Computed values

r2SCAN meta-GGA predicts that Rb2TiO3 [C2/m] has a ρ_calc of 3.64 g/cm^3, an energy above the convex hull of competing phases of 67 meV per atom and an atomisation energy per atom of 5.01 eV atom⁻¹.
r2SCAN meta-GGA predicts that Zr2AlSi3 [Amm2] has a ρ_calc of 4.76 g/cm^3, an energy above the convex hull of competing phases of 19 meV per atom, an atomisation energy per atom of 5.47 eV atom⁻¹ and a density of states at the Fermi level of 0.25 per eV per atom.
r²SCAN+rVV10 predicts that Mg10(CN2)9BrCl [P-3m1] has a ρ_calc of 2.61 g/cm^3, an energy above the convex hull of competing phases of 22 meV per atom and an atomisation energy per atom of 5.39 eV atom⁻¹.
r2SCAN meta-GGA predicts that MgHf23C12N12 [Pm] has a ρ_calc of 12.77 g/cm^3, an energy above the convex hull of competing phases of 24 meV per atom, an atomisation energy per atom of 7.70 eV atom⁻¹ and a density of states at the Fermi level of 0.20 per eV per atom.
r2SCAN meta-GGA gives Zr4NbN5 [I4/mmm] a ρ_calc of 7.43 g/cm^3, an energy above the convex hull of competing phases of 59 meV per atom, an atomisation energy per atom of 7.08 eV atom⁻¹ and a density of states at the Fermi level of 0.32 per eV per atom.
r2SCAN meta-GGA predicts that Ru3SeS5 [Pmn21] has a ρ_calc of 6.30 g/cm^3, an energy above the convex hull of competing phases of 46 meV per atom and an atomisation energy per atom of 4.63 eV atom⁻¹.
r2SCAN meta-GGA predicts that MgAl2GeN4 [Pc] has a ρ_calc of 3.90 g/cm^3, an energy above the convex hull of competing phases of 15 meV per atom and an atomisation energy per atom of 5.16 eV atom⁻¹.
r2SCAN meta-GGA predicts that RuOsAl2Si [I4mm] has a ρ_calc of 9.36 g/cm^3, an energy above the convex hull of competing phases of 5 meV per atom, an atomisation energy per atom of 5.93 eV atom⁻¹ and a density of states at the Fermi level of 0.02 per eV per atom.